The band of the O-H stretch of weakly hydrogen-bonded OH bonded to Hf and Si (one mode per cell) at the reacting site after the step O-HfI3* + H2S → O-HfI2(SH)* + HI (earlier: HfI4 binds at O-H and loses I as HI) on hydroxylated α-cristobalite SiO2(101) (single silanols, 4.9 OH/nm²) (cell area 1.6 nm²) was studied in r2SCAN+rVV10 (remark: such values missed their lab check in r2SCAN+rVV10; the product may have lower forms; rough for a hydrogen-bonded group), where its ν_anh (Morse estimate) equals 3400 cm^-1.